We ran DD-PBE0 on HSE06 geometries on a gallium dopant on a silicon site (Ga_Si) in 4H-SiC [P63mc] (4H polytype, charge 0, spin 1/2, on the hexagonal site of Si, about C1 symmetry, nucleus: Si with 4 C at 1.87 to 1.91 Å, 1.87 Å from the atom with the most spin) (remark: rough, as it's sensitive to the k-mesh; the isotropic part lacks core polarization) and found that its isotropic hyperfine interaction with the ²⁹Si nucleus is 17.1 MHz and its A_dip(²⁹Si) (A∥ = A_iso + 2A_dip) is -2.06 MHz.
When C on Si's site in beta-Si3N4 [P63/m] (charge -3, spin 1/2, about C1 symmetry, nucleus: Si with 4 N at 1.72 to 1.74 Å, 2.51 Å from the atom with the most spin) is calculated with DD-PBE0 on HSE06 geometries (remark: this charge is never the stable one; the isotropic part lacks core polarization), the isotropic hyperfine interaction with the ²⁹Si nucleus is -10.6 MHz and the A_dip(²⁹Si) (A∥ = A_iso + 2A_dip) is -0.99 MHz.